Computed values

AuGa<sub>2</sub>/CdS (0001) contact; r2SCAN with HSE06 band edges (remark: this method failed a lab check: a barrier's change between two contacts on one III–V crystal; this method failed a lab check: a barrier's change between two nitrides or other such compounds on Si or Ge); electron barrier: 0.0291 eV; hole barrier: 2.13 eV
Fm-3m Au(111) on R-3 Y6WO12(10-11); r2SCAN+rVV10 with HSE06 band edges (remark: this method failed a lab check: a barrier's change between two metals on one substrate); electron barrier: 1.46 eV; hole barrier: 2.96 eV
film of Cu (111) on orthorhombic perovskite-type NaTaO<sub>3</sub> (120); r2SCAN+rVV10 with HSE06 band edges; electron barrier: 0.204 eV
YPd<sub>3</sub> (100) [Pm-3m]/CaHI (001) [P4/nmm]; r2SCAN+rVV10 with HSE06 band edges (remark: this method failed a lab check: a barrier's change between two metals on one substrate); electron barrier: 1.25 eV; hole barrier: 2.66 eV